{"formula": "In1 Te2 Tm1", "sg": "R-3m", "xc": "DFT (PBEsol)", "density [g/cm³]": 7.228, "mean distance to the nearest neighbour [Å]": 3.109, "lattice constant a [Å]": 4.340, "lattice constant c [Å]": 22.77, "mean distance from the In site to its 6 nearest neighbours [Å]": 3.215}
{"formula": "As2 Cs5 K1", "sg": "P-6m2", "xc": "r2SCAN meta-GGA", "density [g/cm³]": 3.781, "mean distance to the nearest neighbour [Å]": 3.676, "lattice constant a [Å]": 6.160, "lattice constant c [Å]": 11.40, "mean distance from the As site to its 11 nearest neighbours [Å]": 3.861}
{"formula": "Co3 Ni3 Pd1", "sg": "R3m", "xc": "r2SCAN meta-GGA", "density [g/cm³]": 9.581, "mean distance to the nearest neighbour [Å]": 2.461, "lattice constant a [Å]": 2.532, "lattice constant c [Å]": 43.03, "mean distance from the Pd site to its 12 nearest neighbours [Å]": 2.597}
{"formula": "YWP3", "sg": "Cmcm", "xc": "r2SCAN meta-GGA", "density [g/cm³]": 4.340, "mean distance to the nearest neighbour [Å]": 2.407, "lattice constant a [Å]": 7.098, "lattice constant b [Å]": 18.58, "lattice constant c [Å]": 4.244, "mean distance from the P site to its first shell of neighbours [Å]": 2.355}
{"formula": "Ag1 Li1 Si2", "sg": "P-6m2", "xc": "DFT (PBEsol)", "density [g/cm³]": 2.374, "mean distance to the nearest neighbour [Å]": 2.336, "lattice constant a [Å]": 4.501, "lattice constant c [Å]": 6.817, "mean distance from the Si site to its first shell of neighbours [Å]": 2.089}
{"formula": "La1 S1 Sb1", "sg": "P4/nmm", "xc": "DFT (PBEsol)", "density [g/cm³]": 6.357, "mean distance to the nearest neighbour [Å]": 2.895, "lattice constant a [Å]": 4.146, "lattice constant c [Å]": 8.898, "mean distance from the Sb site to its 2 nearest neighbours [Å]": 2.932}
{"formula": "Nb1 Ni1 O3", "sg": "R-3c", "xc": "r2SCAN meta-GGA", "density [g/cm³]": 5.973, "mean distance to the nearest neighbour [Å]": 1.946, "lattice constant a [Å]": 5.167, "lattice constant c [Å]": 14.40, "mean distance from the Ni site to its 3 nearest neighbours [Å]": 1.927}
{"formula": "Mo1 Ni3", "sg": "Pm-3n", "xc": "r2SCAN meta-GGA", "density [g/cm³]": 9.611, "mean distance to the nearest neighbour [Å]": 2.341, "lattice constant a [Å]": 4.547, "shortest distance from Mo to another atom [Å]": 2.542}
{"formula": "Se1 Te1 Ti1", "sg": "P2_1/m", "xc": "r²SCAN+D3(BJ)", "density [g/cm³]": 5.697, "mean distance to the nearest neighbour [Å]": 2.613, "lattice constant a [Å]": 6.356, "lattice constant b [Å]": 3.651, "lattice constant c [Å]": 6.395, "β of the conventional cell [°]": 91.73, "experiment": "Se1 Te1 Ti1 (CdI2 type, P-3m1): density 5.79 g/cm³ (X-ray diffraction)"}
{"formula": "Be3 Mg3 Se1 Te5", "sg": "P3m1", "xc": "DFT (PBEsol)", "density [g/cm³]": 4.295, "mean distance to the nearest neighbour [Å]": 2.490, "lattice constant a [Å]": 4.159, "lattice constant c [Å]": 21.09, "mean distance from the Mg site to its 4 nearest neighbours [Å]": 2.684}
{"formula": "C2H5F6N2As", "sg": "P2_1/c", "xc": "r²SCAN+D3(BJ)", "density [g/cm³]": 2.522, "mean distance to the nearest neighbour [Å]": 1.365, "lattice constant a [Å]": 7.344, "lattice constant b [Å]": 9.216, "lattice constant c [Å]": 9.744, "β of the conventional cell [°]": 100.8}
{"formula": "Cs2AsGeH", "sg": "P21/m", "xc": "r²SCAN+rVV10", "density [g/cm³]": 4.468, "mean distance to the nearest neighbour [Å]": 2.339, "lattice constant a [Å]": 6.902, "lattice constant b [Å]": 4.035, "lattice constant c [Å]": 11.23, "β of the conventional cell [°]": 99.91}
{"formula": "S5 Sn3 Te1", "sg": "P3m1", "xc": "r²SCAN+rVV10", "density [g/cm³]": 4.848, "mean distance to the nearest neighbour [Å]": 2.624, "lattice constant a [Å]": 3.728, "lattice constant c [Å]": 18.32, "mean distance from the Sn site to its first shell of neighbours [Å]": 2.593}
{"formula": "Hg1 Se1", "sg": "R3m", "xc": "r2SCAN meta-GGA", "density [g/cm³]": 7.811, "mean distance to the nearest neighbour [Å]": 2.681, "lattice constant a [Å]": 4.379, "lattice constant c [Å]": 32.21, "mean distance from the Hg site to its 4 nearest neighbours [Å]": 2.682, "experiment": "Hg1 Se1 (tiemannite, F-43m): density 8.239 g/cm³ (X-ray)"}
{"formula": "O6 Pb2 Sn1 Ti1", "sg": "Fm-3m", "case": "biaxially strained by +0.75% in the (001) plane", "xc": "r2SCAN meta-GGA", "density [g/cm³]": 8.633, "mean distance to the nearest neighbour [Å]": 2.147, "shortest distance from O to its first shell of neighbours [Å]": 1.947, "longest distance from O to its first shell of neighbours [Å]": 2.064, "strain normal to the (001) plane [%]": -0.570}
{"formula": "Co2 Fe2 Si1", "sg": "R-3m", "xc": "DFT (PBEsol)", "density [g/cm³]": 8.045, "mean distance to the nearest neighbour [Å]": 2.372, "lattice constant a [Å]": 3.889, "lattice constant c [Å]": 12.18, "mean distance from the Si site to its 14 nearest neighbours [Å]": 2.555}